Computed values

With r2SCAN+rVV10, we obtain for Y8BiSb3Te4 (space group R-3m) an abs. cross section per particle volume (small sphere in water, 400–700 nm) of 11 μm²/μm³ and an abs. cross section per particle volume (small sphere in water, 700–1350 nm) of 17 μm²/μm³.